Simulation summary

We ran r2SCAN on the (11-20) surface of IrNi2Sb6 (P-31m) (13.3 Å film) and found that its work function is 4.76 eV.
When the (010) surface of LiSbS (P21/m) (6.5 Å film) is calculated with N12, the work function is 4.00 eV.